Compound, Space group, Case, Functional, Remark, Result
orthorhombic BaSi2, Pnma, "As_Si defect (site 3 of 3), 1 in every 16 substituted", GGA-PBE, -, lattice constant a 9.104 Å; lattice constant b 6.725 Å; lattice constant c 11.58 Å; mean distance from the doped site to its 3 nearest neighbours 2.475 Å; change in volume per atom -0.243 %
monoclinic Ga2O3, -, "(100) surface plane, film thickness 17.9 Å", PBE+D3, doubtful: it includes the strain energy of another functional's geometry, surface energy 0.8 J/m2